* single W adatom supported on a MoTe₂ monolayer sheet: r²SCAN+rVV10 (remark: this method missed its lab check on metal adatoms; one such structure, met by chance) adsorption energy vs. the gas-phase atom in the incorporated or restructured geometry -4.987 eV
* wurtzite AlN (P63mc), Ni on Al's site, net spin 2 μB at charge +1 and 3 μB at charge 0: DD-r²SCAN (remark: such values missed their lab check) structural relaxation energy of the q = +1 state from the atomic positions of the q = 0 state 0.53 eV, mean number of phonons emitted (Huang–Rhys factor) on relaxing in charge state +1 from the charge 0 geometry 8.1, effective phonon frequency ħΩ for charge state +1 in the +1/0 configuration coordinate diagram 52 meV, structural relaxation energy of the q = 0 state from the atomic positions of the q = +1 state 0.60 eV, mean number of phonons emitted (Huang–Rhys factor) on relaxing in charge state 0 from the charge +1 geometry 8.7, effective phonon frequency ħΩ for charge state 0 in the +1/0 configuration coordinate diagram 58 meV
* polar orthorhombic (Pca21) ZrO2 with Sc on 6.25% of the cation sites and compensating vacancies on 1.56% of the O sites, (001) film at +3% biaxial strain, one quasi-random Zr30Sc2O63 cell, single domain, axis 1 the long one and 3 along the polarization as counted from fluorite: DFT-PBEsol (remark: not checked against measurements) substrate-clamped piezoelectric constant d33,f in the out-of-plane direction -7.48 pm/V
* gas-phase dissociative electron attachment e⁻ + AcOMe → CH3OCO + CH3⁻, parent molecule: methyl acetate: ωB97M-V//ωB97X-D3(BJ) (remark: not checked against measurements) thermochemical threshold at 0 K 4.02 eV
* bare tetragonal W2N(001), of the β-Mo2N type, reaction aniline → NHPh* + H* (by N-H scission, on the surface's metal atoms), 1.46 nm² cell: rev-vdW-DF2//r²SCAN+rVV10 (remark: r2SCAN+rVV10 missed its lab check on barriers; its electronic state is in doubt; the slab has a lower form) ETS − EIS, with the adsorbed state as initial state (IS) 0.87 eV, apparent activation energy relative to the separated reactants -2.18 eV
* a-HfO₂ with an OH site density of 6.7 sites/nm², reaction AsH3 → AsH2* + H*, 1.19 nm² cell: r²SCAN+rVV10 (remark: this method missed its lab check on barriers; one patch of a glass that a learned potential made) ETS − EIS, with the adsorbed state as initial state (IS) 1.99 eV, apparent activation energy relative to the separated reactants 1.46 eV
* Y,Ta-codoped polar orthorhombic HfO₂ (Pca2₁) with 6.25% Y and 6.25% Ta on the cation sites, stress-free, one quasi-random Hf28Y2Ta2O64 cell, lowest unconstrained path found for polarization reversal in 32 formula units: DFT (LDA) (remark: not checked against measurements) polarisation switching barrier 56.4 meV per formula unit
* TiRuGe (Ima2, #46), r2SCAN structure, axes c < a < b: r²SCAN + Boltzmann transport with a constant relaxation time (remark: this method missed its lab check on Hall coefficients for a constant mean free path; so anisotropic that a polycrystal's value can lie far from the mean) low-field ordinary Hall constant at 295 K for a field applied along the a direction (positive if hole-like) -6.52 ×10⁻¹⁰ m³/C, weak-field ordinary Hall coefficient at 295 K with the magnetic field along the b axis 9.42 ×10⁻¹⁰ m³/C, normal Hall coefficient at 295 K in a weak magnetic field parallel to c (negative for n-type conduction) -6.31 ×10⁻¹⁰ m³/C, 295 K ordinary Hall coeff. (low field, avg. over directions, − for electrons, + for holes) -1.14 ×10⁻¹⁰ m³/C
* α-cristobalite SiO2(101) with 4.9 single silanols per nm², etch step (*O)3Ge(OH) + HF(g) → (*O)3GeF + H2O(g) (HF replacing OH; Ge in place of the reacting Si atom), 1.63 nm² cell: transition-state theory on HSE06-D3(BJ)//r²SCAN+rVV10 (remark: r2SCAN+rVV10 missed its lab check on barriers) log₁₀ of the barrier-crossing rate (s⁻¹ per free site) from the gas phase at 25 °C and 1 Torr -4.0, log₁₀ of the barrier-crossing rate (s⁻¹ per free site) from the gas phase at 250 °C and 1 Torr -1.4, log₁₀ of the barrier-crossing rate (s⁻¹ per free site) from the gas phase at 600 °C and 1 Torr 0.1, log₁₀[k(25 °C)/s⁻¹] for reaction from the adsorbed complex -3.5, log₁₀[k(250 °C)/s⁻¹] for reaction from the adsorbed complex 3.3, log₁₀[k(600 °C)/s⁻¹] for reaction from the adsorbed complex 6.9
* isolated neutral Br–Te diatomic system, lowest electronic state found, relative to the separate atoms: scalar-relativistic ωB97M-V (remark: not checked against measurements) interaction potential at an internuclear distance of 0.7 Å 911.0 eV, interaction potential at an internuclear distance of 0.8 Å 554.7 eV, interaction potential at an internuclear distance of 0.9 Å 343.5 eV, interaction potential at an internuclear distance of 1 Å 220.3 eV, interaction potential at an internuclear distance of 1.1 Å 145.8 eV, interaction potential at an internuclear distance of 1.2 Å 98.18 eV
* wurtzite Al0.67Sc0.33N with Mg on 4.17% of the cation sites and Ti on 4.17% of the cation sites, stress-free, one quasi-random Al28Sc16Ti2Mg2N48 cell: r²SCAN+rVV10 average Born dynamical charge of Mg transverse to the c axis 1.84 e, mean transverse (Born) effective charge Z*T of Mg for displacement and polarization along c 1.98 e, average Born dynamical charge of N transverse to the c axis -2.78 e, mean transverse (Born) effective charge Z*T of N for displacement and polarization along c -2.97 e
* gaseous AlMe3(OMe2), name: (dimethyl ether)trimethylaluminium: binary-encounter-Bethe (BEB) theory on Hartree-Fock orbitals with an ωB97M-V threshold (remark: not checked against measurements) total electron-impact ionization cross section at 10 eV 0.407 Å², total electron-impact ionization cross section at 12 eV 1.17 Å², total electron-impact ionization cross section at 15 eV 2.94 Å², total electron-impact ionization cross section at 20 eV 7.26 Å², total electron-impact ionization cross section at 30 eV 13.6 Å², total electron-impact ionization cross section at 50 eV 18.7 Å²